r2SCAN meta-GGA gives a Zn atom (neighbours O at 1.97, 1.98, 2.01 and 2.01 Å; nearest metal Zn at 2.87 Å; 5.08 Å from the defect) at an O vacancy (charge +1; the missing O was bonded to 2 Ga and 1 Zn; nearest metals Ga at 1.9 Å, Zn at 2.6 Å, Ga at 2.9 Å, Zn at 3.1 Å and Zn at 3.2 Å) in non-crystalline In–Ga–Zn oxide with [In]:[Ga]:[Zn] = 1:1:2 (remark: not checked against measurements; a learned potential made the glass; the isotropic part lacks core polarization; this form is never the stable one in HSE06) an isotropic ⁶⁷Zn hyperfine coupling of 20.4 MHz, a principal ⁶⁷Zn hyperfine value (smallest in size) of 19.4 MHz, a principal ⁶⁷Zn hyperfine value (middle in size) of 19.7 MHz and a principal ⁶⁷Zn hyperfine value (largest in size) of 22.1 MHz. r2SCAN meta-GGA gives a Zn atom (neighbours O at 1.92, 1.92 and 1.97 Å; H at 1.80 and 1.92 Å; nearest metal Zn at 2.94 Å; 1.8 Å from the defect) at an O vacancy holding two H (charge +1; as two H on metals; the missing O was bonded to 1 In, 1 Ga and 2 Zn; nearest metals Ga at 1.7 Å, Zn at 1.9 Å, Zn at 2.3 Å, In at 2.8 Å and Zn at 3.5 Å) in non-crystalline In–Ga–Zn oxide with [In]:[Ga]:[Zn] = 1:3:2 (remark: a learned potential made the glass; the isotropic part lacks core polarization; this form is never the stable one in HSE06) an isotropic ⁶⁷Zn hyperfine coupling of -18.5 MHz, a principal ⁶⁷Zn hyperfine value (smallest in size) of -3.1 MHz, a principal ⁶⁷Zn hyperfine value (middle in size) of -21.0 MHz and a principal ⁶⁷Zn hyperfine value (largest in size) of -31.3 MHz. LAK on r2SCAN geometries predicts that a Zn atom (neighbours O at 1.94, 2.01 and 2.35 Å; nearest metal Zn at 2.74 Å; 2.86 Å from the defect) with the most spin in its sphere at an O vacancy holding one H (charge 0; as H on metal; the missing O was bonded to 1 Ga and 3 Zn; nearest metals Ga at 1.9 Å, Zn at 2.4 Å, Zn at 2.6 Å, Ga at 2.8 Å and Zn at 2.9 Å) in amorphous oxide of Ga and Zn in the atomic ratio 1:1 (remark: not checked against measurements; a learned potential made the glass; the isotropic part lacks core polarization; this form is never the stable one in HSE06) has an isotropic ⁶⁷Zn hyperfine coupling of 337 MHz, a principal ⁶⁷Zn hyperfine value (smallest in size) of 327 MHz, a principal ⁶⁷Zn hyperfine value (middle in size) of 329 MHz and a principal ⁶⁷Zn hyperfine value (largest in size) of 356 MHz. HSE06 on r2SCAN geometries predicts that a Zn atom (neighbours O at 1.88, 1.92, 1.99 and 2.20 Å; nearest metal Zn at 2.62 Å; 4.67 Å from the defect) at an O vacancy (charge +1; the missing O was bonded to 5 Zn; nearest metals Zn at 2.2 Å, Zn at 2.2 Å, Zn at 2.3 Å, Zn at 2.4 Å and Zn at 2.7 Å) in amorphous oxide of Ga and Zn in the atomic ratio 1:5 (remark: not checked against measurements; a learned potential made the glass; it may ionize in a larger cell; the isotropic part lacks core polarization; this form is never the stable one in HSE06) has an isotropic ⁶⁷Zn hyperfine coupling of 12.4 MHz, a principal ⁶⁷Zn hyperfine value (smallest in size) of 11.5 MHz, a principal ⁶⁷Zn hyperfine value (middle in size) of 11.8 MHz and a principal ⁶⁷Zn hyperfine value (largest in size) of 13.8 MHz. HSE06 on r2SCAN geometries gives a Zn atom (neighbours O at 1.91, 1.95, 1.97 and 2.06 Å; H at 1.76 Å; nearest metal Ga at 3.08 Å; 1.76 Å from the defect) at interstitial H (charge 0; as H on metal; nearest metals Zn at 1.7 Å, Zn at 1.8 Å, Ga at 3.1 Å, Ga at 3.2 Å and Zn at 3.7 Å) in non-crystalline In–Ga–Zn oxide with [In]:[Ga]:[Zn] = 1:1:4 (remark: a learned potential made the glass; the structure isn't a minimum in HSE06; the isotropic part lacks core polarization; this form is never the stable one in HSE06) an isotropic ⁶⁷Zn hyperfine coupling of -71.0 MHz, a principal ⁶⁷Zn hyperfine value (smallest in size) of -61.3 MHz, a principal ⁶⁷Zn hyperfine value (middle in size) of -62.6 MHz and a principal ⁶⁷Zn hyperfine value (largest in size) of -89.3 MHz. HSE06 on r2SCAN geometries gives a Zn atom (neighbours O at 1.93, 1.94 and 1.97 Å; nearest metal Ga at 2.95 Å; 2.34 Å from the defect) at an O vacancy (charge +1; the missing O was bonded to 2 Ga and 1 Zn; nearest metals Ga at 1.5 Å, Zn at 2.3 Å, Ga at 2.4 Å, Ga at 3.0 Å and Zn at 3.5 Å) in amorphous oxide of Ga and Zn in the atomic ratio 5:1 (remark: not checked against measurements; a learned potential made the glass; the isotropic part lacks core polarization; this form is never the stable one in HSE06) an isotropic ⁶⁷Zn hyperfine coupling of 30.4 MHz, a principal ⁶⁷Zn hyperfine value (smallest in size) of 27.1 MHz, a principal ⁶⁷Zn hyperfine value (middle in size) of 28.5 MHz and a principal ⁶⁷Zn hyperfine value (largest in size) of 35.5 MHz. HSE06 on r2SCAN geometries gives a Zn atom (neighbours O at 1.90, 1.97, 1.98 and 2.01 Å; nearest metal Ga at 3.07 Å; 4.41 Å from the defect) at an O vacancy (charge +1; the missing O was bonded to 2 Ga and 1 Zn; nearest metals Ga at 1.6 Å, Zn at 2.0 Å, Ga at 2.5 Å, Zn at 2.9 Å and Ga at 3.1 Å) in amorphous oxide of Ga and Zn in the atomic ratio 2:1 (remark: not checked against measurements; a learned potential made the glass; the isotropic part lacks core polarization; this form is never the stable one in HSE06) an isotropic ⁶⁷Zn hyperfine coupling of 12.0 MHz, a principal ⁶⁷Zn hyperfine value (smallest in size) of 11.4 MHz, a principal ⁶⁷Zn hyperfine value (middle in size) of 11.7 MHz and a principal ⁶⁷Zn hyperfine value (largest in size) of 12.8 MHz. HSE06 on r2SCAN geometries predicts that a Zn atom (neighbours O at 1.90, 1.97 and 1.99 Å; nearest metal Ga at 2.68 Å; 1.96 Å from the defect) at an O vacancy (charge +1; the missing O was bonded to 1 In, 1 Ga and 2 Zn; nearest metals Ga at 1.9 Å, Zn at 2.0 Å, Zn at 2.4 Å, In at 2.6 Å and In at 3.4 Å) in non-crystalline In–Ga–Zn oxide with [In]:[Ga]:[Zn] = 3:1:2 (remark: not checked against measurements; a learned potential made the glass; the isotropic part lacks core polarization; this form is never the stable one in HSE06) has an isotropic ⁶⁷Zn hyperfine coupling of 184 MHz, a principal ⁶⁷Zn hyperfine value (smallest in size) of 172 MHz, a principal ⁶⁷Zn hyperfine value (middle in size) of 174 MHz and a principal ⁶⁷Zn hyperfine value (largest in size) of 205 MHz.